Pnma Sr3GeO(010) on P4/mbm RbAlF4(001) was studied in r2SCAN+rVV10, where its interfacial work of separation equals 0.684 J/m², its shortest interfacial contact distance equals 2.52 Å and its interfacial dipole equals 3.24 eV. I4/mmm Ba2PbO4(110) on P3121 GeO2(10-10) was studied in r2SCAN+rVV10, where its shortest interfacial contact distance equals 1.74 Å and its interfacial dipole equals -1.71 eV.